Computed values

Compound  Space group  System  Theory  Remark  Mean electron mass [electron masses]
KLaTi2O6  Amm2, orthorhombic  -1% axial strain in the [100] direction  PBEsol  doubtful  0.65
In2BAl2N5  R3m, rhombohedral  -  PBE  -  0.17
GaB3N2P2  Imm2, orthorhombic  -  GFN1-xTB (tight binding)  -  1.22
WSSe  P-3m1, trigonal  -  PBE+D3(BJ)  -  0.50
CsLaNb2O7  P4/mmm  +2% uniaxial strain along [100], other dimensions held  r2SCAN  -  0.55
ordered In0.8Al0.2P  R3m, rhombohedral  (10-10) biaxial strain, ε∥ = +2.4%, ε⊥ = 0  PBE  -  0.05
InGaS2Te  Imm2  -  LDA  -  0.23
TiGeSi2O8  Immm  -2% biaxial strain in the (100) plane  LDA  -  1.04